| crystal | space group | case | theory | remark | result |
|---|---|---|---|---|---|
| TiV6Ga | Amm2 | - | r²SCAN+SOC | - | density of states within about 0.2 eV of the Fermi level 1.167 states/eV per atom |
| tetragonal RhCuAl3 | I4mm | lattice fixed to that of AgCuAl3 | DFT-r2SCAN | - | density of states within about 0.2 eV of the Fermi level 0.347 states/eV per atom |
| TaV3 | Fm-3m | - | r²SCAN+SOC | - | density of states within about 0.2 eV of the Fermi level 1.657 states/eV per atom; mean Fermi velocity 3.796 10⁵ m/s |
| orthorhombic TaCo3 | Pmmn | - | rMS-RPBEl | - | density of states within about 0.2 eV of the Fermi level 0.787 states/eV per atom; spin polarisation near the Fermi level -36.52 %; largest spin moment on one atom 1.348 μB |
| rhombohedral Zn3Sn | R-3m | - | DFT-r2SCAN | - | density of states within about 0.2 eV of the Fermi level 0.286 states/eV per atom; mean Fermi velocity 11.61 10⁵ m/s; Drude plasma energy (mean over directions) 9.308 eV; Drude plasma energy (in the basal plane) 10.22 eV; Drude plasma energy (along c) 7.153 eV; resistivity times mean free path, ρλ (mean over directions) 8.306 10⁻¹⁶ Ω m² |
| Zr3TiBi2P2 | P3m1 | - | DFT-HSE06 | - | density of states within about 0.2 eV of the Fermi level 0.223 states/eV per atom |
| cubic Pd7Sn | Fm-3m | - | DFT-PBEsol | - | density of states within about 0.2 eV of the Fermi level 1.214 states/eV per atom; shear modulus (Hill average) 50.52 GPa; Young's modulus (Hill average) 139.3 GPa; elastic constant C11 227.0 GPa; elastic constant C12 174.2 GPa; elastic constant C44 77.85 GPa |
| trigonal germanium ditelluride | P-3m1 | - | r²SCAN+rVV10 | - | density of states within about 0.2 eV of the Fermi level 0.532 states/eV per atom |
| monoclinic ZrNbVN3 | Cm | lattice fixed to that of TaNbVN3 | DFT-PBEsol | - | density of states within about 0.2 eV of the Fermi level 0.473 states/eV per atom; Drude plasma energy (mean over directions) 2.960 eV; resistivity times mean free path, ρλ (mean over directions) 16.67 10⁻¹⁶ Ω m² |
| CsCl-type iron monosilicide | - | (110)-plane biaxial strain: +1% | TPSS | doubtful: the average over energy may be far from the value at the Fermi level itself, and can even change the other way | density of states within about 0.2 eV of the Fermi level 0.312 states/eV per atom |
| monoclinic CaFe3ZnAl | P2/m | - | DFT-PBEsol | - | density of states within about 0.2 eV of the Fermi level 0.830 states/eV per atom; spin polarisation near the Fermi level -49.13 %; shear modulus (Hill average) 61.49 GPa; Young's modulus (Hill average) 152.7 GPa; largest spin moment on one atom 2.013 μB; Poisson's ratio (Hill average) 0.241 |
| TiIr | Cmmm | +1.5% biaxial strain in the (001) plane, other dimensions held | optB86b-vdW | - | density of states within about 0.2 eV of the Fermi level 0.816 states/eV per atom; mean Fermi velocity 3.444 10⁵ m/s; energy relative to the unstrained cell 10.75 meV/atom; mean in-plane stress, positive in tension 7.735 GPa |